Calculated properties

We ran rev-vdW-DF2 on the band of the Si-O stretch of O bonded to Hf and Si (mixed with the Hf-O stretch of O bonded to Hf and Si; the higher in wavenumber of 2 such; one mode per cell) at the reacting site after the step Hf-O-H* + SiMe3(NMe2) → Hf-O-SiMe3* + HNMe2 (earlier: HfCl4 binds at O-H and loses Cl as HCl, then H2O replaces the grafted group's Cl with OH, releasing HCl (three times)) on α-cristobalite SiO2(101) with 4.9 single silanols per nm² (1.6 nm² cell) (remark: another conformer than in r2SCAN+rVV10; the product may have lower forms) and found that its mean internuclear distance r of the bonds taking part in the stretch is 1.622 angstrom.